Calculated properties

Crystal & Space group & Method & Total magnetic moment per atom [μB per atom] \\
\hline
tetragonal Li-Rh-Bi compound LiRhBi & P4/nmm & DFT-r2SCAN & 0.00 \\